Simulation summary

compound	system	method	remark	result
amorphous In-Ga-Zn oxide (In:Ga:Zn = 5:1:6)	Zn atom (bonded to 4 O at 1.95 to 2.01 Å), defect-free, quenched sample 5	r2SCAN with semicore states	such values missed their lab check; a learned potential made the glass	C_Q(⁶⁷Zn) 12.2 MHz
amorphous indium-zinc oxide (1:2 In:Zn)	Zn atom (bonded to 3 O and 1 H; to 4 O without the defect; 1.72 Å from the defect) at an O vacancy holding one H (charge +1; as H on metal; the missing O was bonded to 1 In and 3 Zn; nearest metals Zn at 1.9 Å, Zn at 1.9 Å, In at 2.4 Å, Zn at 2.8 Å and In at 3.0 Å)	LAK on r2SCAN geometries	such values missed their lab check; a learned potential made the glass; includes a lasting rearrangement of the glass	C_Q(⁶⁷Zn) 17.4 MHz
amorphous Ga-Zn oxide (Ga:Zn = 1:5)	Zn atom (bonded to 4 O; 2.89 Å from the defect) at interstitial H (charge -1; as a hydroxyl; nearest metals Ga at 2.2 Å, Ga at 2.5 Å, Zn at 2.6 Å, Zn at 2.6 Å and Zn at 2.9 Å)	HSE06 on r2SCAN geometries	such values missed their lab check; a learned potential made the glass; it may ionize in a larger cell; metals trap two of the electrons, and in HSE06 such forms are almost never as stable as charge +1	C_Q(⁶⁷Zn) -21.6 MHz
amorphous In-Ga-Zn oxide (In:Ga:Zn = 2:1:3)	Zn atom (bonded to 3 O at 1.86 to 2.01 Å), defect-free, quenched sample 3	LAK on r2SCAN geometries	such values missed their lab check; a learned potential made the glass	C_Q(⁶⁷Zn) 46.6 MHz
amorphous indium-zinc oxide (1:5 In:Zn)	Zn atom (bonded to 4 O; 3.47 Å from the defect) at interstitial H (charge -1; as H on metal; nearest metals Zn at 1.7 Å, Zn at 1.7 Å, Zn at 2.9 Å, Zn at 3.1 Å and Zn at 3.2 Å)	LAK on r2SCAN geometries	such values missed their lab check; a learned potential made the glass; usually not the lowest form at this charge; the sign means little, as η is near 1	C_Q(⁶⁷Zn) -17.4 MHz
amorphous gallium-zinc oxide (1:2 Ga:Zn)	Zn atom (with a share of the trapped electrons; neighbours O at 1.86 and 1.99 Å; nearest metal Ga at 2.37 Å; 1.39 Å from the defect) at an O vacancy (charge 0; the missing O was bonded to 1 Ga and 3 Zn; nearest metals Zn at 1.4 Å, Ga at 1.7 Å, Zn at 2.5 Å, Zn at 2.7 Å and Zn at 2.8 Å)	r2SCAN meta-GGA	such values missed their lab check; a learned potential made the glass	C_Q(⁶⁷Zn) 48.5 MHz; η (EFG) 0.65
amorphous indium-zinc oxide (2:1 In:Zn)	Zn atom (bonded to 4 O; 3.54 Å from the defect) at an O vacancy (charge 0; the missing O was bonded to 1 In and 2 Zn; nearest metals Zn at 1.7 Å, In at 1.8 Å, Zn at 2.4 Å, In at 3.5 Å and In at 3.5 Å)	r2SCAN meta-GGA	such values missed their lab check; a learned potential made the glass; includes a lasting rearrangement of the glass	C_Q(⁶⁷Zn) 16.7 MHz; η (EFG) 0.69
amorphous In-Ga-Zn-O (In:Ga:Zn = 1:1:4)	Zn atom (neighbours O at 1.95, 2.00, 2.00 and 2.13 Å; H at 1.86 Å; nearest metal Zn at 2.95 Å; 1.86 Å from the defect) at interstitial H (charge -1; as H on metal; nearest metals Zn at 1.9 Å, In at 1.9 Å, Zn at 2.2 Å, Zn at 2.5 Å and Zn at 3.2 Å)	r2SCAN meta-GGA	such values missed their lab check; a learned potential made the glass; usually not the lowest form at this charge; includes a lasting rearrangement of the glass	C_Q(⁶⁷Zn) -9.9 MHz; η (EFG) 0.66
amorphous gallium-zinc oxide (1:1 Ga:Zn)	Zn atom (bonded to 4 O; 3.92 Å from the defect) at interstitial H (charge -1; as H on metal; nearest metals Zn at 1.6 Å, Zn at 1.8 Å, Ga at 2.9 Å, Zn at 3.2 Å and Zn at 3.3 Å)	r2SCAN meta-GGA	such values missed their lab check; a learned potential made the glass; usually not the lowest form at this charge	C_Q(⁶⁷Zn) 16.3 MHz; η (EFG) 0.28
amorphous In-Ga-Zn oxide (In:Ga:Zn = 1:3:6)	Zn atom (bonded to 5 O; to 4 O without the defect; 3.44 Å from the defect) at an O vacancy (charge +2; the missing O was bonded to 1 In and 3 Zn; nearest metals Zn at 2.0 Å, Zn at 2.0 Å, In at 2.4 Å, Zn at 2.5 Å and Zn at 2.9 Å)	r2SCAN meta-GGA	such values missed their lab check; a learned potential made the glass	C_Q(⁶⁷Zn) -17.3 MHz; η (EFG) 0.72
amorphous indium-zinc oxide (1:3 In:Zn)	Zn atom (bonded to 3 O; to 5 O without the defect; 1.85 Å from the defect) at an O vacancy holding one H (charge -1; as H on metal; the missing O was bonded to 1 In and 3 Zn; nearest metals In at 1.7 Å, Zn at 1.9 Å, Zn at 2.0 Å, Zn at 2.2 Å and Zn at 3.1 Å)	HSE06 on r2SCAN geometries	such values missed their lab check; a learned potential made the glass; it may ionize in a larger cell; metals trap two of the electrons, and in HSE06 such forms are almost never as stable as charge +1	C_Q(⁶⁷Zn) 8.5 MHz
amorphous Ga-Zn oxide (Ga:Zn = 2:1)	Zn atom (bonded to 4 O; 3.95 Å from the defect) at interstitial H (charge -1; as H on metal; nearest metals Ga at 1.6 Å, Zn at 2.1 Å, Ga at 2.3 Å, Ga at 2.9 Å and Ga at 3.1 Å)	LAK on r2SCAN geometries	such values missed their lab check; a learned potential made the glass; usually not the lowest form at this charge; includes a lasting rearrangement of the glass	C_Q(⁶⁷Zn) 11.3 MHz
amorphous In-Zn oxide (In:Zn = 1:1)	Zn atom (bonded to 4 O; 2.13 Å from the defect) at an O vacancy (charge +2; the missing O was bonded to 1 In and 2 Zn; nearest metals Zn at 2.1 Å, Zn at 2.1 Å, In at 2.5 Å, In at 3.4 Å and Zn at 3.5 Å)	LAK on r2SCAN geometries	such values missed their lab check; a learned potential made the glass	C_Q(⁶⁷Zn) -18.0 MHz
amorphous In-Ga-Zn-O (In:Ga:Zn = 1:1:2)	Zn atom (bonded to 3 O and 1 H; to 3 O without the defect; 1.78 Å from the defect) at an O vacancy holding one H (charge -1; as H on metal; the missing O was bonded to 2 Ga and 1 Zn; nearest metals Ga at 1.5 Å, Ga at 1.7 Å, Zn at 2.1 Å, Zn at 3.2 Å and Zn at 3.4 Å)	HSE06 on r2SCAN geometries	such values missed their lab check; a learned potential made the glass; metals trap two of the electrons, and in HSE06 such forms are almost never as stable as charge +1	C_Q(⁶⁷Zn) 36.4 MHz
amorphous In-Ga-Zn-O (In:Ga:Zn = 1:3:2)	Zn atom (bonded to 4 O; 2.53 Å from the defect) at an O vacancy with one H 2.6 Å away (charge -1; as H on metal; the missing O was bonded to 1 Ga and 3 Zn; the metals nearest to the vacant site are Ga at 1.5 Å, Zn at 1.7 Å, Zn at 1.8 Å, Zn at 3.0 Å and Ga at 3.3 Å)	LAK on r2SCAN geometries	such values missed their lab check; a learned potential made the glass; metals trap two of the electrons, and in HSE06 such forms are almost never as stable as charge +1; the sign means little, as η is near 1	C_Q(⁶⁷Zn) 21.9 MHz
amorphous In-Ga-Zn-O (In:Ga:Zn = 1:4:1)	Zn atom (bonded to 4 O; 2.91 Å from the defect) at an O vacancy with one H 2.0 Å away (charge -1; as H on metal; the missing O was bonded to 1 In and 2 Ga; the metals nearest to the vacant site are Ga at 1.5 Å, In at 1.6 Å, Ga at 2.3 Å, Ga at 3.3 Å and Zn at 3.6 Å)	HSE06 on r2SCAN geometries	such values missed their lab check; a learned potential made the glass; metals trap two of the electrons, and in HSE06 such forms are almost never as stable as charge +1	C_Q(⁶⁷Zn) -23.1 MHz